According to r²SCAN+rVV10, a substrate-free ZrO2 film with a thickness of 8 cation layers, cut parallel to the (011) plane of the polar Pca21 crystal (polar axis ∥ c, 1 (O → NH)/38 Å² on each face, +/− faces defined by as-cut P) (remark: not checked against measurements; the film left that phase as it relaxed, and what it became depends on the search) has a layer-averaged bond length for cation layer 7 (layer 1 at the positive polar face) of 2.152 Å and a layer-averaged bond length for cation layer 8 (layer 1 at the positive polar face) of 2.128 Å. According to PW6B95-D3(BJ)//ωB97X-D3(BJ), the reactant-side complex (gas-phase protolysis, MoO2Cl2 + HCOOH → MoO2(HCOO)Cl + HCl) (total electron spin 0) (remark: not checked against measurements) has an enthalpy relative to the separated reactants at 298 K of -35.6 kJ/mol. According to r²SCAN+rVV10, TiI4 on a Si(100)-(2×1) slab whose dimer atoms each carry one H (associative (non-dissociative) adsorption at 0.85 nm⁻²) has a deformation energy of the surface of 0.00 eV, an adsorbate deformation energy of 0.00 eV, an interaction energy between the distorted adsorbate and distorted surface of -0.45 eV, a nonlocal vdW term of the adsorption energy of -0.38 eV, a change in zero-point energy upon adsorption of 0.01 eV and a highest harmonic vibrational frequency of the adsorbate of 330 cm^-1. According to rev-vdW-DF2//r²SCAN+rVV10, AlMe2Cl adsorbed on InP(100)-(2×2), ending in P dimers with one H each (associative (non-dissociative) adsorption at 0.72 nm⁻²) (remark: not checked against measurements; counts from the monomer, though the vapour can be largely dimers; at best metastable, as a reacted form is lower in r2SCAN+rVV10) has an adsorption energy E_ads (negative = exothermic) of -1.25 eV.